monoclinic Ti16C5N3 (space group Cm), neutral V_{N}, N-rich
functional: r2SCAN
E_form: 4.74 eV

monoclinic CdCu2GeSe2S2 (space group C2)
functional: HSE06
valence-band Nv*K* at the HSE06 level: 1.3
smallest principal hole effective mass (HSE06): 0.42 m_0
HSE06 hole effective mass along the heaviest direction: 1.34 m_0
minimum vertical separation between the two highest valence bands near the VBM (HSE06): 0.05 eV
assured HSE06 complexity factor for holes: 1.3
assured HSE06 hole DOS effective mass: 0.79 m_0